First-principles data

1. Pt in Fm-3m: DFT-PBE elastic tensor component C44 63.77 GPa; vs experiment: C44 = 76 GPa (fcc)
2. ordered In0.5Al0.5Sb in P-4m2: MACE-MPA-0+D3(BJ) (machine-learned potential) elastic tensor component C44 28.59 GPa, Voigt-Reuss-Hill Poisson ratio ν_VRH 0.326, H_V (empirical estimate) 3.073 GPa, polycrystalline P-wave velocity 3.946 km s⁻¹, S-wave velocity of the polycrystalline material 2.006 km s⁻¹, Debye temperature Θ_D from the average sound velocity 211.6 K
3. GaBAsSb in R3m: SevenNet-l3i5 (machine-learned potential) elastic tensor component C44 24.95 GPa, Voigt-Reuss-Hill Poisson ratio ν_VRH 0.314, H_V (empirical estimate) 4.360 GPa, polycrystalline P-wave velocity 4.385 km s⁻¹, S-wave velocity of the polycrystalline material 2.282 km s⁻¹, Debye temperature Θ_D from the average sound velocity 276.7 K
4. L12 PtCu3: rev-vdW-DF2 elastic tensor component C44 85.18 GPa, Voigt-Reuss-Hill Poisson ratio ν_VRH 0.352, polycrystalline P-wave velocity 4.464 km s⁻¹, S-wave velocity of the polycrystalline material 2.131 km s⁻¹, Debye temperature Θ_D from the average sound velocity 304.0 K
5. Hf3W2Si3 in P63/mcm: MACE-MPA-0 (machine-learned potential) elastic tensor component C44 61.10 GPa
6. Bi1 Sb1 Se2 Te1 in R3m: PBE+D3(BJ) elastic tensor component C44 31.75 GPa
7. As2 Ga3 P1 in I-4m2: PET-OMAD-S (machine-learned potential) elastic tensor component C44 50.24 GPa, Voigt-Reuss-Hill Poisson ratio ν_VRH 0.263, H_V (empirical estimate) 5.837 GPa, polycrystalline P-wave velocity 4.925 km s⁻¹, S-wave velocity of the polycrystalline material 2.794 km s⁻¹, Debye temperature Θ_D from the average sound velocity 331.1 K
8. C2 Cr1 Ti1 in R-3m: SevenNet-0 (machine-learned potential) elastic tensor component C44 144.3 GPa, Voigt-Reuss-Hill Poisson ratio ν_VRH 0.329, polycrystalline P-wave velocity 8.514 km s⁻¹, S-wave velocity of the polycrystalline material 4.299 km s⁻¹, Debye temperature Θ_D from the average sound velocity 685.8 K